CdZrO3 (R3c), niobium incorporated on the zirconium sublattice, 1/6 substitution / DFT (PBEsol) (remark: doubtful) / net spin moment of the cell: 0.304 μB / largest spin moment on one atom: 0.161 μB
Na2LiGaAs2 (Cmce), tin incorporated on the arsenic sublattice (site 1 of 2), 1/8 substitution / RPBE (remark: doubtful: the moment doesn't fit the electron count, so bands are partly filled on this k-mesh) / net spin moment of the cell: 0.832 μB / largest spin moment on one atom: 0.247 μB
GaSe, neutral gallium vacancy in a sheet, 36-atom host supercell / DFT (LDA) (remark: doubtful) / net spin moment of the cell: 0.000 μB / largest spin moment on one atom: 0.000 μB
Na2CdSiO4 (C2221), indium incorporated on the silicon sublattice, 1/4 substitution / DFT (r2SCAN) / net spin moment of the cell: 1.001 μB / largest spin moment on one atom: 0.202 μB
ordered Ge0.25Si0.75 (P3m1), phosphorus incorporated on the silicon sublattice (site 6 of 9), P doping level: 11.1% / DFT (LDA) (remark: doubtful) / net spin moment of the cell: 0.131 μB / largest spin moment on one atom: 0.055 μB
Sr2NiWO6 (I4/m), nitrogen incorporated on the oxygen sublattice (6-fold site), 1/18 substitution / DFT (PBE) (remark: doubtful) / net spin moment of the cell: 5 μB / largest spin moment on one atom: 1.443 μB
Mo2S2SeTe (P3m1), neutral selenium vacancy (site 2 of 2), 36-atom host supercell / DFT (LDA) / net spin moment of the cell: 0.005 μB / largest spin moment on one atom: 0.002 μB
ordered Zr0.5Ti0.5S2 (P-3m1), niobium incorporated on the zirconium sublattice, 1/4 substitution / r²SCAN+rVV10 (remark: doubtful) / net spin moment of the cell: 0.125 μB / largest spin moment on one atom: 0.050 μB